{"compound": "SrNiAgSi", "space_group": "R3m", "system": "constrained to the SrNiCuSi lattice", "method": "PBEsol", "electronic density of states near the Fermi level (within about 0.2 eV) [states/eV per atom]": 0.479, "⟨vF⟩ [10⁵ m/s]": 5.667}